DFT results

At the PET-MAD-S 1.6 (machine-learned potential) level, VPd7 in I4/mmm ((110) biaxial strain, ε = +3%) shows a ΔE vs. the undeformed cell of 23.32 meV atom⁻¹ and an average of the two in-plane principal stresses (tension taken as positive) of 8.138 GPa.

At the LDA+U level, C5FeO5 in C2/c (at 3 GPa) shows an electron effective mass of 3.29 mₑ.

According to SCAN+rVV10, SbAlPAs in Cm has a volume per atom of 23.8 A^3/atom.

At the DFT-HSE06 level, InAl5NSb5 in P3m1 shows a D(E) averaged from about 0.4 eV below to about 0.4 eV above E_F of 0.071 states/eV per atom.

According to HISS, RhPdBi in P4/nmm has a calculated energy gap of 0.00 eV.

According to DFT-r2SCAN, Sn5S3Te2 in Immm has a mass density of 5.684 g/cc, an average nearest-neighbor distance of 2.939 angstrom, a unit cell dimension a of 4.255 angstrom, a lattice constant b of 6.098 angstrom, a lattice parameter c of 21.28 angstrom and a ⟨d⟩ from the Sn site to its 6 NNs of 3.026 angstrom.

At the DSH level, C10H12N2O4 in P-1 shows a calculated lowest direct bandgap of 6.972 eV.

According to DFT-HSE06, 4H-germanium in P6_3/mmc (+3% [0001] uniaxial strain, lateral dimensions fixed) has a calculated energy gap of 0.18 eV.

At the DFT-HSE06 level, Sb2AsTe in C2/m (+1.5% shear strain between [010] and [100]) shows a calculated energy gap of 0.00 eV.

At the DFT-r2SCAN level, Sn2Si4GeC in Pm shows a unit cell dimension a of 6.727 angstrom, a lattice constant b of 3.900 angstrom, a lattice parameter c of 6.793 angstrom, a mass density of 4.317 g/cc, an average nearest-neighbor distance of 2.204 angstrom and a β angle of the conventional unit cell of 110.3 degrees.

According to r²SCAN+D3(BJ)-ATM, C6H4INO2 in P-1 (1.5 GPa) has a volume per atom of 11.2 A^3/atom.

At the SCAN level, HgZn7S6Se2 in P3m1 shows an enthalpy of formation of -0.82 eV/atom.

According to DFT-PBEsol, Ag2CuSbS4 in I-42m has a D(E) averaged from about 0.2 eV below to about 0.2 eV above E_F of 0.153 states/eV per atom.

At the rev-vdW-DF2 level, SbP5 in Cm ((001) biaxial strain, ε = -1.5%) shows a D(E) averaged from about 0.2 eV below to about 0.2 eV above E_F of 0.127 states/eV per atom, a ΔE vs. the undeformed cell of 3.871 meV atom⁻¹ and an average of the two in-plane principal stresses (tension taken as positive) of -2.004 GPa.

According to DFT-PBEsol, Fe2Pt7 in P-31m (uniaxially strained by +1.5% along [0001]) has a calculated energy gap of 0.00 eV.

According to DFT-r2SCAN, Co4Pd3Ni3 in P3m1 (+2% [11-20] uniaxial strain, lateral dimensions fixed) has a total magnetic moment per atom of 1.10 Bohr magnetons per atom.